Within r2SCAN, a Zr$_{2}$Si$_{3}$S(010) slab [Cmcm, No. 63] is found to have a surface energy of 0.5 J/m2.
a Co$_{2}$Ni(010) slab [Immm, No. 71] was studied in r2SCAN, where its surface energy equals 2.6 J/m2.
Within r2SCAN, a CrTiN$_{2}$(105) slab [I4$_{1}$/amd, No. 141] is found to have a surface energy of 2.0 J/m2.
The (100) surface of LiMg3Cu4Sb4 [P-43m] was studied in r2SCAN, where its surface energy equals 1.0 J/m2.
a RhBi$_{2}$(010) slab [P2$_{1}$/c, No. 14] was studied in r2SCAN, where its surface energy equals 0.8 J/m2.
Within r2SCAN, a Hf$_{4}$N$_{5}$(100) slab [I4/m, No. 87] is found to have a surface energy of 1.7 J/m2.
a magnesium sulfide(10$\bar{1}$0) slab [P6$_{3}$/mmc, No. 194] was studied in r2SCAN, where its surface energy equals 0.7 J/m2.
an ottemannite tin sesquisulfide(102) slab was studied in r²SCAN+rVV10, where its surface energy equals 0.3 J/m2.
Within r²SCAN+rVV10, the (112) surface of CsDyTe4 [P4/nbm] (remark: may be polar) is found to have a surface energy of 0.5 J/m2.
The (001) surface of Ba4Sm2Cu5SbO14 [P4/mbm] was studied in r2SCAN, where its surface energy equals 1.3 J/m2.
a Li$_{2}$BeZnGa$_{2}$As$_{4}$(114) slab [P$\bar{4}$m2, No. 115] was studied in r²SCAN+rVV10, where its surface energy equals 0.8 J/m2.
Within r2SCAN, a PbLa$_{7}$GaAl$_{7}$O$_{24}$(121) slab [P1, No. 1] is found to have a surface energy of 1.6 J/m2.
The (010) surface of PrRu2B2 [Fddd] was studied in r2SCAN, where its surface energy equals 2.0 J/m2.
Within r2SCAN, a Sr$_{11}$Pb$_{4}$Ti$_{10}$O$_{35}$(101) slab [I4, No. 79] is found to have a surface energy of 1.1 J/m2.
Within r2SCAN, a TiTa$_{4}$N$_{3}$(01$\bar{1}$5) slab [R$\bar{3}$m, No. 166] is found to have a surface energy of 2.1 J/m2.
a MgInO$_{2}$(10$\bar{1}$1) slab [R$\bar{3}$m, No. 166] was studied in r²SCAN+U (remark: perhaps lowered by a distortion), where its surface energy equals 0.1 J/m2.